Simulation summary

DD-PBE0 on HSE06 geometries predicts that selenium substituting for arsenic complexed with hydrogen in an interstitial position in ZB gallium arsenide (spin-1/2 defect with charge +1 in a roughly C_3v configuration) (remark: this charge is never the stable one) has a net spin on all the As atoms of 0.21 electrons, a net spin on all the Ga atoms of 0.23 electrons, a net spin on all the H atoms of 0.21 electrons and a net spin on all the Se atoms of 0.35 electrons.

DD-PBE0 on HSE06 geometries gives arsenic substituting for nitrogen complexed with fluorine in an interstitial position in hexagonal gallium nitride (net charge 0, electron spin 1/2, roughly Cs local symmetry) (remark: this charge is never the stable one) a net spin on all the As atoms of 0.37 electrons, a net spin on all the F atoms of 0.12 electrons, a net spin on all the Ga atoms of 0.20 electrons and a net spin on all the N atoms of 0.30 electrons.

r2SCAN on HSE06 geometries predicts that arsenic on a lattice site complexed with the carbon self-interstitial in diamond (carbon) (net charge 0, electron spin 1/2, roughly Cs local symmetry) (remark: its atoms moved far from the named sites) has a net spin on all the As atoms of 0.00 electrons and a net spin on all the C atoms of 0.99 electrons.